* Si (silicon) (Fd-3m, #227), Cu_i at the undissociated 60° dislocation core, Burgers vector 1/2⟨110⟩, line along ⟨110⟩, glide plane (111), core structure: glide set, with a 5/7 ring and its core atoms paired along the line, one defect per 15.4 Å of line: HSE06 on r²SCAN geometries (remark: the same calculation in r2SCAN missed its lab check) E_b to the dislocation (q = +1, E_b > 0 attractive) 0.43 eV
* gaseous SbS⁺, singlet, cation of: antimony monosulfide: ωB97X-D3(BJ) Sb–S distance 2.108 Å
* amorphous Al2O3 with 7.2 OH per nm², reaction [C6H13S]* + MoCl5 → Cl* + [C6H13S]MoCl4 at a full inhibitor layer of hexanethiol (bound by HexSH + OH* → C6H13S* + H2O; 4.5 per nm²), 1.11 nm² cell, gas at 10 Pa: transition-state theory on optB88-vdW//r²SCAN+rVV10 (remark: not checked against measurements; from a constrained structure, not a true saddle; one patch of a glass that a learned potential made; the separated products may be too high; the slab has a lower form; the top may be a constrained point on the way into the layer; with estimated vibrations) log10 of the site-normalized net reaction rate in s⁻¹ at 250 °C, with competing channels neglected -4.1, log10 of the site-normalized net reaction rate in s⁻¹ at 400 °C, with competing channels neglected -3.7, log10 of the site-normalized net reaction rate in s⁻¹ at 550 °C, with competing channels neglected -3.4
* amorphous SiO₂ surface bearing 4.1 OH groups per nm², reaction O-[C3H9Si]* + Mo(NtBu)2(NMe2)2 → O-Mo(NtBu)2(NMe2)* + [C3H9Si]NMe2 (Mo(NtBu)2(NMe2)2 = bis(tert-butylimido)bis(dimethylamido)molybdenum) at a full inhibitor layer of (dimethylamino)trimethylsilane (bound by SiMe3(NMe2) + H* → SiC3H9* + C2H7N; 2.8 per nm²), less one molecule per cell,, supercell area 1.45 nm², p_gas = 10 Pa: transition-state theory on ωB97M-V//r²SCAN+rVV10 (remark: not checked against measurements; an unconfirmed saddle; one patch of a glass that a learned potential made; the slab has a lower form; with estimated vibrations) log10[k(250 °C)/s⁻¹] for the adsorbed precursor state reacting -8.7
* carbon-depositing step CCCCC* → CCCC* + C* on silicon-terminated CoSi₂(111): rev-vdW-DF2 (remark: this method missed its lab check; the surface itself rearranges; the barrier may be far too high, as the path may not begin at the reactant's lowest pose) transition-state energy relative to the adsorbed reactant 1.45 eV
* the reaction Ti(N(CH3)2)4* → Ti(N(CH3)2)3* + N(CH3)2* on Si-terminated C49-TiSi2(021) (axes a < c < b): optB88-vdW//rev-vdW-DF2 (remark: this method puts whole depositions too far uphill) ΔE_r (each adsorbed species calculated separately) -1.07 eV
* amorphous mixed oxide of indium, gallium and zinc in the atomic proportions 4:1:1, H atom (neighbours In at 1.86 Å (which has 5 O), In at 1.89 Å (5 O); nearest O at 2.33 and 2.45 Å) at an O vacancy holding one H (charge -1; as H on metal; the missing O was bonded to 3 In and 1 Ga; nearest metals In at 1.6 Å, In at 1.7 Å, In at 2.5 Å, In at 3.3 Å and In at 3.4 Å): r²SCAN (remark: such values missed their lab check, which had only other elements; a learned potential made the glass; it may ionize in a larger cell; metals trap two of the electrons, and in HSE06 such forms are almost never as stable as charge +1) electric quadrupole coupling constant C_Q of the ²H nucleus 0.051 MHz, quadrupolar asymmetry 0.57
* first transition state in the aqueous cleavage of the Hf-O bond of Hf(OH)3-OTi(OH)3 (a cluster model of doped or mixed HfO2) by F⁻, 3 further explicit waters, etchant at 1 mol/L, a path on which the metal first binds the new group; at this point: Hf-F forms: ωB97M-V/SMD//B3LYP-D4 Wiberg bond index of the Hf–O bond to the leaving group 0.66, IAO charge on the central Hf atom 1.76 e, intrinsic atomic orbital (IAO) charge of the departing oxygen -0.78 e, Wiberg bond order of the Hf–F bond being formed 0.06
* a-InGaZnO₄ (low density, 5.53 g/cc), In atom (neighbours O at 2.05, 2.18, 2.20 and 2.31 Å; nearest metal Zn at 3.04 Å; 1.93 Å from the defect) with the most spin in its sphere at an O vacancy holding one H (charge 0; as H on metal; the missing O was bonded to 2 In and 1 Zn; nearest metals In at 1.9 Å, In at 2.3 Å, Zn at 2.4 Å, In at 3.2 Å and Zn at 3.3 Å): r²SCAN (remark: a learned potential made the glass; this form is never the stable one in HSE06) s contribution to the local spin moment in the PAW sphere 0.150 electrons, p contribution to the atom's net spin in its projector augmented-wave (PAW) sphere 0.100 electrons, on-site d spin population (PAW sphere) 0.003 electrons
* cyclo[CH₂CH₂CH₂CH₂CH₂CH₂CH₂CH]* → cyclo[CH₂CH₂CH₂CH₂CH₂CH₂CHCH]* + H* on Rh(111): harmonic transition-state theory on RPBE//rev-vdW-DF2 log10(k_f/s⁻¹) at 200 °C 13.0, log10(k_f/s⁻¹) at 300 °C 13.1, log10(k_f/s⁻¹) at 400 °C 13.1, log10 of the reverse reaction rate per site in s⁻¹ at unit coverages and 300 °C 5.2
* adsorbed HN(CH₃)₂ on Si-terminated NiSi₂(111): r²SCAN+rVV10//rev-vdW-DF2 (remark: the same calculation in rev-vdW-DF2 missed its lab check on binding energies) ΔG_ads (harmonic approximation, 200 °C, 10 Pa) -0.03 eV, ΔG_ads (harmonic approximation, 300 °C, 10 Pa) 0.23 eV, ΔG_ads (harmonic approximation, 400 °C, 10 Pa) 0.48 eV
* S solute atom in the [001]-tilt Σ5 (210) symmetric grain boundary of bcc Mo, one impurity atom per 0.89 nm²: GGA-PBEsol (remark: only its sign in r2SCAN was checked against measurements) Rice-Wang change in work of separation per solute atom, solute left in its as-cleaved position (negative if embrittling) -1.52 eV
* the reaction cyclo[CH(O)CH2CH2CHCHCH2CH2CH]* + O* → cyclo[C(O)CH2CH2CHCHCH2CH2CH]* + OH* on Cu(111): RPBE//rev-vdW-DF2 activation energy relative to the separately adsorbed reactants 1.09 eV
* NiAl (Pm-3m), jump of one host Al atom into a neighboring Al vacancy, 2.86 Å jump with fractional vector 1, 0, 0: RPBE + a wind-force scattering model (remark: the same calculation in r2SCAN missed its lab check; the calculated sign isn't robust; its sign is often wrong in transition metals) K (= Z*_w·ρ, j ∥ jump direction, negative along the electron flow) 18 uOhm cm
* Ta (Im-3m), free-standing 1.09 nm diameter [110] nanowire, 24 atoms per repeat, 300 K, current along the wire: r²SCAN (remark: not checked against measurements; magnetic here, unlike the bulk, perhaps spuriously; functionals differ widely on its moments) ballistic Landauer conductance 5.38 G₀, ballistic conductance per unit cross-sectional area 0.449 ×10¹⁵ S/m², Sharvin conductance per unit area relative to the bulk value 0.264, CRTA conductivity divided by the bulk value at identical τ 0.112, fraction of the ballistic conductance carried by the more conductive spin channel 50 %
* wurtzite Al₀.₇₅Sc₀.₂₅N doped with Ge (12.5% of cation sites), charge-compensated by cation vacancies (4.17% of cation sites), 0 GPa, Al₂₈Sc₁₂Ge₆N₄₈ quasirandom supercell, single configuration: LDA √(C_33^D/ρ) 8.43 km s⁻¹